r²SCAN on HSE06 geometries gives a complex of a chlorine substitutional on carbon and a boron substitutional on carbon in 4H-silicon carbide (4H polytype, charge -1, spin 1/2, on the hexagonal site of C and the quasi-cubic site of C, about C1 symmetry, nucleus: C with 4 Si at 1.84 to 1.90 Å, 1.84 Å from the atom with the most spin) a net spin on the atom (in its Voronoi cell) of 0.033 electrons.

r²SCAN on HSE06 geometries predicts that a complex of interstitial hydrogen and a tantalum substitutional on hafnium in monoclinic hafnium oxide in P2_1/c, monoclinic (charge +1, spin 1/2, about C1 symmetry, nucleus: Hf with 7 O at 2.04 to 2.24 Å, 3.37 Å from the atom with the most spin) (remark: this charge is never the stable one) has a net spin on the atom (in its Voronoi cell) of 0.015 electrons.